Simulation summary

Q: What does r2SCAN+rVV10 give for CsSnTe3Y (No. 11)?
A: The cell volume per atom is 40.1 Å3/atom.

Q: What does r2SCAN+U+rVV10 give for RbMgVBr6 (C2)?
A: The cell volume per atom is 32.9 Å3/atom.

Task: estimate the r2SCAN+U result for BaCuFeCmO5 (No. 99).
Answer: cell volume per atom 13.2 Å3/atom

Task: estimate the r2SCAN result for La3ScAl2O9 (P-3m1).
Answer: cell volume per atom 11.6 Å3/atom